According to r2SCAN, of the electrons alone, at long wavelengths, CsKCd3O4 in Cm has a real part of the refractive index of 2.109 and a n_max − n_min of 0.150. At the r2SCAN level, GdCo2RhB2 in Cmmm shows an E_form of -0.49 eV per atom. According to r2SCAN+rVV10, Li2CeBr6 in P-31m has an atomic volume of 27.6 Å³ per atom. According to r2SCAN, Na2Li2MgTl5 in P4/mbm has an E_form of -0.13 eV per atom.